DFT results

[r2SCAN+U] MnSn2O6 (P-421m): net moment = 0.0 μB per atom
[r2SCAN+rVV10] SrCa2Cl6 (Immm): theoretical gap's slope with the logarithm of the volume = 0.77 eV, gap's slope with pressure = -17.8 meV per GPa, theoretical least direct gap's slope with the logarithm of the volume = 0.77 eV